amorphous HfO2 with 6.7 OH per nm², trimethylgallium adsorbed on a full inhibitor layer of butanethiol (bound by BuSH + OH* → C4H9S* + H2O; 3.3 per nm²), less one molecule per cell,, 1.19 nm² cell | optB88-vdW//r2SCAN+rVV10 (remark: not checked against measurements; one patch of a glass that a learned potential made) | energy of molecular adsorption, with negative values meaning bound -1.02 eV
bare TiN(100) surface, reaction [C4H9S]* + AlHMe2 → Me* + [C4H9S]AlHMe (AlHMe2 = hydridodimethylaluminium) at a full inhibitor layer of butanethiol (bound by BuSH → C4H9S* + ½ H2; 5.6 per nm²), less one molecule per cell,, 1.78 nm² cell | rev-vdW-DF2//r2SCAN+rVV10 (remark: not checked against measurements; other bonds change too; the reference layer relaxed to a lower form) | ΔE_rxn (separated reactants → separated products) 0.90 eV
clean tungsten (110) surface, reaction Hf(MeCp)2Me2 → C14H19Hf* + H* (by C-H scission; Hf(MeCp)2Me2 = dimethylbis(methylcyclopentadienyl)hafnium) at a full inhibitor layer of (dimethylamino)trimethylsilane (bound by SiMe3(NMe2) → SiC5H14N* + ½ H2; 2.0 per nm²), less one molecule per cell,, 1.48 nm² cell, gas at 10 Pa | transition-state theory on rev-vdW-DF2//r2SCAN+rVV10 (remark: not checked against measurements; other bonds change too; with estimated vibrations) | log₁₀ of the net reaction rate per surface site (s⁻¹) at 150 °C, side reactions ignored 4.1 | log₁₀ of the net reaction rate per surface site (s⁻¹) at 250 °C, side reactions ignored 4.1 | log₁₀ of the net reaction rate per surface site (s⁻¹) at 350 °C, side reactions ignored 4.0
amorphous SiO2 with 4.1 OH per nm², reaction O-[C3H9Si]* + TiI4 → O-TiI3* + [C3H9Si]I at a full inhibitor layer of (dimethylamino)trimethylsilane (bound by SiMe3(NMe2) + H* → SiC3H9* + C2H7N; 2.8 per nm²), less one molecule per cell,, 1.45 nm² cell, gas at 10 Pa | transition-state theory on HSE06-D3(BJ)//r2SCAN+rVV10 (remark: not checked against measurements; one patch of a glass that a learned potential made; the slab has a lower form; with estimated vibrations) | base-10 logarithm of the unimolecular rate constant from the adsorbed state in s⁻¹ at 400 °C -2.2
bare Ru(0001), reaction Hf(NMe2)4 → C8H23HfN4* + H* (by C-H scission; Hf(NMe2)4 = tetrakis(dimethylamido)hafnium) at a full inhibitor layer of butyl(dimethylamino)dimethylsilane (bound by SiMe2(nBu)(NMe2) → SiC8H20N* + ½ H2; 1.9 per nm²), less one molecule per cell,, 1.57 nm² cell, gas at 10 Pa | transition-state theory on optB88-vdW//r2SCAN+rVV10 (remark: not checked against measurements; a higher saddle may lie on the way; an unconfirmed saddle; the inhibitors move aside, over an unknown barrier; with estimated vibrations) | E_a(from adsorbed state, 250 °C) in the Arrhenius rate law 0.36 eV | base-10 logarithm of the unimolecular rate constant from the adsorbed state in s⁻¹ at 250 °C 9.6 | log10 γ (γ = reaction probability per collision) at 250 °C 0.0
clean copper (111) surface, bis(2,4-dimethylpentadienyl)ruthenium adsorbed on a full inhibitor layer of aniline (bound by aniline → C6H6N* + ½ H2; 5.4 per nm²), less one molecule per cell,, 1.48 nm² cell | r2SCAN+rVV10 (remark: not checked against measurements) | energy of molecular adsorption, with negative values meaning bound -0.58 eV